Simulation summary

HSE06@PBE run on tetragonal CaC2, (110) face, 13.5 Å thick film finished: E_vac − E_CBM = 3.06 eV
PBE0@PBE run on InSb, (110) film, about 9 Å thick, with As for the outermost Sb finished: E_vac − E_CBM = 3.56 eV